Crystal & Case & Theory & Electron affinity χ [eV] & experimental value \\
\hline
2H epsilon-GaSe & two-dimensional structure, 2L & PBE0@PBE & 3.31 & GaSe (phase not stated): electron affinity = 3.35 eV \\
GaS & two-dimensional structure & PBE+D3(BJ) & 3.81 & - \\